Computed values

| crystal | symmetry | functional | remark | result | lab value |
|---|---|---|---|---|---|
| (100) Mn₃Pb₂O₈ surface | No. 12 | r²SCAN+U+rVV10 | - | surface energy σ 0.27 J/m2 | - |
| Cd4Be3Si3O12Se | P-43n | r2SCAN | - | total magnetic moment per atom 0.00 μ_B/atom | - |
| Ta₂LaKO₇ | No. 91 | PBEsol | - | enthalpy of formation -3.00 eV/atom | - |
| cubic TaNaO₃ | - | r2SCAN | - | ρ 6.82 g/cm^3; energy relative to competing phases 26 meV atom⁻¹; cohesive energy per atom 6.36 eV/atom | TaNaO3 (perovskite type, Pnma): density = 7.119 g/cm³ (X-ray cell volume) |
| Zn₂HgO₃ | No. 43 | HSE06 | - | total magnetic moment per atom 0.00 μ_B/atom | - |
| GeI₂ | No. 70 | r²SCAN+rVV10 | - | ρ 5.07 g/cm^3; energy relative to competing phases 19 meV atom⁻¹; cohesive energy per atom 2.61 eV/atom | GeI2 (P-3m1): cohesive energy = 2.31 eV per atom (heats of formation) |
| PbBi₂TeO₁₄Se₂ | No. 163 | r²SCAN+rVV10 | - | shear modulus 20 GPa; Young's modulus E 52 GPa | - |
| (101̄4) Zr₂CO surface | No. 166 | r2SCAN | on (10−14), with the saddle 0.20 eV below the gas | r2SCAN activation energy for NH₃ dissociation from the gas phase 0.00 eV | - |